r2SCAN+rVV10 gives Sr3Hf2O7 (Ccce) a net moment of 0.00 μB per atom.
r2SCAN predicts that tetragonal SrPbTi2O6 (I4mm) has a net moment of 0.00 μB per atom.
r2SCAN, with the LDA for the positron gives Ca3MgAl8 (P-4m2) a positron lifetime in the perfect crystal of 196 ps.
r2SCAN predicts that the (10-17) surface plane of rhombohedral Mg3B2O2 (R-3m) has a work function of 2.28 eV.
HSE06 predicts that TlBiGe2O6 (P-1) has a calculated least direct gap of 4.00 eV.
r2SCAN gives orthorhombic Hf6SbN2 (C2221) an energy of formation of -1.06 eV per atom.
HSE06+D3 predicts that PtRuP8F24 (Cmm2) (remark: the magnetic order is undecided) has a largest atomic moment of 0.69 μB, a magnetisation of 0.04 T and a lead of parallel spins over the best other order of 0.0 meV per magnetic atom.
r2SCAN+rVV10 gives cubic GeS (P213) a density of 3.88 g/cm³, an energy above competing phases of 66 meV/atom and a cohesive energy of 3.80 eV/atom. In the lab, GeS (Pnma) shows a cohesive energy of 715 kJ/mol, or 3.71 eV per atom (heats of formation). In the lab, GeS (amorphous) shows a density of 3.31 g/cm³ (red-brown form, specific gravity).
r2SCAN gives the (101) surface of La2Ta2C3 (C2/m) a work function of 2.87 eV.
r2SCAN gives the (12-32) surface plane of rhombohedral Gd12CuIn3O24 (R-3) a surface energy of 1.49 J/m².
r2SCAN predicts that NaAlCr4Te8 (F-43m) has a largest atomic moment of 3.20 μB, a magnetisation of 0.35 T and a lead of parallel spins over the best other order of 2 meV per magnetic atom.
r2SCAN gives orthorhombic Th2Hf3 (Cmcm) a bulk modulus of 73 GPa.
r2SCAN predicts that tetragonal ScVN (P4/nmm) has a volume of 12.5 Å³ per atom.
r2SCAN gives rhombohedral Co3ZnGe4 (R-3m) a volume of 13.8 Å³ per atom.
HSE06 predicts that orthorhombic CsTbTeCl2 (Pnma) (remark: 4f levels left out) has a calculated band gap of 2.59 eV.
r2SCAN predicts that monoclinic SrLaO2(O2) (Cm) (remark: the magnetic order is undecided) has a net moment of 0.17 μB per atom.